DFT results

LAK ΔSCF on r²SCAN geometries run on amorphous 1:1:4 indium-gallium-zinc oxide, metal atom (of those within 4 Å) whose 1s level changes most at interstitial H (charge +1) (remark: not checked against measurements; a learned potential made the glass; some sites include a lasting rearrangement of the glass) finished: scatter (1σ) of the core-level Ga 2p binding-energy shift (over 4 sites where that is Ga) = 0.25 eV, scatter (1σ) of the core-level Zn 2p binding-energy shift (over 14 sites where that is Zn) = 0.38 eV
LAK ΔSCF on r²SCAN geometries run on amorphous 3:2:1 indium-gallium-zinc oxide, metal with a share of the trapped electrons at an O vacancy holding one H (charge -1; with two electrons trapped on metals) (remark: not checked against measurements; a learned potential made the glass; most sites may ionize in a larger cell; some sites include a lasting rearrangement of the glass; most sites are probably less stable than at charge +1) finished: scatter (1σ) of the core-level Ga 2p binding-energy shift (over 18 sites where that is Ga) = 0.30 eV, scatter (1σ) of the core-level In 3d binding-energy shift (over 39 sites where that is In) = 0.30 eV